zinc-blende GaAs [F-43m], Na on Ga's site, charge -2 by DFT-r2SCAN (remark: such values missed their lab check; one k-point can split like atoms by about 0.3 eV) -> initial-state As 3d BE shift vs. the perfect crystal (avg. of 4 atoms, 2.6 Å from defect center) -1.30 eV